First-principles data

- [Zn(C2H7NO)(H2O)4]²⁺ in aqueous solution, octahedral, singlet, ligand bound by 1 alcohol OH and 1 amine N, protonated at coordinated alcohol O; ligand, in any protonation state: ethanolamine: B3LYP-D4/C-PCM with 12 explicit outer waters average bond distance between Zn and the amine N of the ligand 2.098 angstrom, mean bond length from Zn to the ligand's alcohol OH 2.316 Å, average zinc–water bond length 2.139 angstrom, hydrogen-bond number N_HB (donor: solute, acceptor: outer waters) 10, number of H-bonds accepted by the solute from the outer waters 4